First-principles data

DD-PBE0 on HSE06 geometries run on monoclinic zirconia, Sc-Y pair (Sc_Zr–Y_Zr), charge -1, spin 1/2, about C1 symmetry, nucleus: Zr with 7 O at 2.06 to 2.19 Å, 2.18 Å from the atom with the most spin (remark: this charge is never the stable one; the isotropic part lacks core polarization) finished: Zr-91 spin-dipolar hyperfine constant A_dip (A∥ = A_iso + 2A_dip) = 0.60 MHz
DD-PBE0 on HSE06 geometries run on ordered Hf0.5Zr0.5O2 (space group Pc), N-Ta pair (N_O–Ta_Hf), polar orthorhombic phase, Hf and Zr in alternate (001) planes, charge -1, spin 1/2, on the O site with 2 Hf and 2 Zr at a mean 2.19 Å, about C1 symmetry, nucleus: Zr with 6 O at 2.07 to 2.28 Å and 1 N at 2.09 Å, 3.42 Å from the atom with the most spin (remark: hardly checked against measurements for such a metal; the isotropic part lacks core polarization) finished: Zr-91 spin-dipolar hyperfine constant A_dip (A∥ = A_iso + 2A_dip) = 0.61 MHz